Computed values

Compound  Space group  System  Functional  Remark  Result
O6 Pt1 Ra2 Sc1  Fm-3m  Ir substitutional on Pt, substitution level 1/4  hybrid DFT (HSE06)  doubtful: it includes the strain energy of another functional's geometry  substitutional energy -3.2 eV
Co4 Ge6 Zr1  I-42m  (001) surface plane, 8.5-Å-thick slab  r2SCAN+rVV10  -  density of electronic states g(E) within roughly 0.2 eV on either side of the Fermi level 0.497 states/eV per atom
Co7 Rh4 Ru3  P3m1  Mn substitutional on Co (site 1 of 7), with 14.3% manganese  GAM  -  density of electronic states g(E) within roughly 0.4 eV on either side of the Fermi level 1.194 states/eV per atom; degree of spin polarisation around E<sub>F</sub> -16.69 %; net spin magnetic moment per cell 14.73 μB; largest on-site spin moment 3.213 μB
Hf1 In1 Zr6  P4/mmm  neutral vacancy on the In sublattice, periodic cell with 32 atoms  DFT (r2SCAN)  -  density of electronic states g(E) within roughly 0.4 eV on either side of the Fermi level 1.184 states/eV per atom